Simulation summary

According to DD-PBE0, (N₂)_i in a-GaZnO (Ga:Zn = 1:1) (remark: a learned potential made the glass; not checked against measurements; a lower hop is often missed; one hop doesn't show how mobile it is) has a standard deviation over sites beside voids of the lowest single-hop barrier (charge 0, N2 moves to another place) of 0.41 eV.